{"compound": "3-atom Bi nucleus on an Ir(111) substrate", "system": "lowest flat-lying form", "method": "r2SCAN+rVV10", "shortest Bi-Bi distance in the cluster [Å]": 3.53, "distance to the nearest surface Ir atom [Å]": 2.67, "net Bader charge of the cluster [e]": 1.50, "total Hirshfeld spin moment of the cluster [μ_B]": 0.0, "cluster/support interaction energy with the isolated cluster kept at its adsorbed geometry (positive for attraction) [eV]": 10.92}
{"compound": "Bi_n cluster (n = 4) on a clean wurtzite ZnO(10-10) slab", "system": "lowest heaped or upright form", "method": "r2SCAN+rVV10", "shortest Bi-Bi distance in the cluster [Å]": 2.92, "distance to the nearest surface O atom [Å]": 2.74, "net Bader charge of the cluster [e]": 0.51, "total Hirshfeld spin moment of the cluster [μ_B]": 0.0, "cluster/support interaction energy with the isolated cluster kept at its adsorbed geometry (positive for attraction) [eV]": 2.05}